Calculated properties

According to DD-r²SCAN, In on Hf's site next to a vacancy of O in monoclinic HfO2 (P21/c) (on the O site with 3 Hf neighbours at a mean 2.08 Å, net spin 0 μB at charge -1 and 1 μB at charge -2) (remark: such barriers missed their lab check, and real ones can be far lower) has a classical capture barrier from the configuration-coordinate curves (electron capture at charge -1) of 0.02 eV and a Marcus capture barrier (electron capture at charge -1) of 0.02 eV. At the r²SCAN level, As on Si's site in β-Si3N4 (P63/m) (net spin 1 μB at charge -2 and 0 μB at charge -3) (remark: it has rearranged away from the named sites; one charge is never the lowest (negative U); such barriers missed their lab check, and real ones can be far lower) shows a classical capture barrier from the configuration-coordinate curves (electron capture at charge -2) of 0.02 eV, a Marcus capture barrier (electron capture at charge -2) of 0.02 eV and a Marcus capture barrier (hole capture at charge -3) of 2.05 eV. At the HSE06 level, an interstitial F atom (F_{i}) in alpha-GaN (total spin moment of 1 μB in the 0 charge state and 0 μB in the -1 charge state) (remark: one charge is never the lowest (negative U); such barriers missed their lab check, and real ones can be far lower) shows a classical capture barrier from the configuration-coordinate curves (electron capture at charge 0) of 0.14 eV. According to HSE06, Cu on Si's site in 4H-SiC (P63mc) (on the hexagonal site of Si, net spin 2 μB at charge -1 and 1 μB at charge -2) (remark: from an extrapolated curve; such barriers missed their lab check, and real ones can be far lower) has a classical capture barrier from the configuration-coordinate curves (electron capture at charge -1) of 0.88 eV and a classical capture barrier from the configuration-coordinate curves (hole capture at charge -2) of 2.45 eV.